Simulation summary

Q: What does r2SCAN+rVV10 give for a vacuum-separated HfO$_2$ (111) slab containing 4 cation planes and constructed from the non-centrosymmetric orthorhombic structure (space group Pca2_1) (P$_s$ along c, 1 × (F⁻ adsorbed on the + face, F replacing O on the − face) per cell of area 45 Å²) (remark: not checked against measurements)?
A: The average bond length of 4-fold coordinated O at the negative polar surface is 2.17 Å and the mean Bader charge on O atoms coordinated to 4 cations on the negatively poled surface is -1.33 e.

Q: What does r2SCAN+rVV10 give for a free-standing (001) slab of monoclinic (P21/c) ZrO$_2$ with 6 cation layers (1 HCl(ads) per side per cell, cell area 27 Å²) (remark: not checked against measurements; sensitive to the arrangement of H)?
A: The average metal–oxygen bond distance for O bonded to 4 cations on the side with the lower vacuum level is 2.21 Å, the ⟨q$_{Bader}$⟩ of O bound to 4 cations at the lower-E$_{vac}$ surface is -1.36 e, the avg. bond length of OH bound to 2 cations (lower-E$_{vac}$ face) is 2.15 Å and the mean Bader charge on OH coordinated to 2 cations on the lower-vacuum-level side is -0.68 e.

Q: What does r2SCAN+rVV10 give for a vacuum-separated Hf$_{0.5}$Zr$_{0.5}$O$_2$ (111) slab containing 4 cation planes and constructed from the non-centrosymmetric orthorhombic structure (space group Pca2_1) (P along c, Hf and Zr ordered on alternate planes, F⁻ adsorption on the positive side and F-for-O substitution on the negative side, 1 of each per 45 Å²) (remark: not checked against measurements)?
A: The average bond length of 4-fold coordinated O at the positive polar surface is 2.18 Å and the average Bader charge of O_4c on the P+ surface is -1.35 e.